YPd$_{6}$Zn$_{6}$ in Immm by r2SCAN → reflectance at a wavelength of 450 nm 54 %, reflectance at a wavelength of 550 nm 56 %, reflectance at a wavelength of 633 nm 63 %, reflectance at a wavelength of 650 nm 65 %
La4Rh3 in I-43d by r2SCAN (remark: metallic, and in good metals electrons carry most of the heat) → B/G 3.51, compressional wave velocity 3.26 km/s, transverse wave speed c$_{T}$ 1.48 km/s, average elastic wave velocity v$_{m}$ 1.67 km/s, T$_{Debye}$ 168 K, glass limit of κ$_{lat}$ 0.39 W/(m·K)
TiTa$_{2}$W in Fm$\bar{3}$m by r2SCAN → ⟨q$_{Bader}$⟩(Ti) 1.04 e, ⟨q$_{Bader}$⟩(Ta) 0.18 e, ⟨q$_{Bader}$⟩(W) -1.40 e
La3B2N4 in Immm by r2SCAN → unscreened Drude plasma energy 2.45 eV, smallest principal value of unscreened ħω_p 1.83 eV, lowest volume plasmon energy E$_{p}$ 12.94 eV, onset of interband transitions 0.36 eV, total solar absorptance of an opaque surface 73 %, daylight transmittance of a 10 nm film 68 %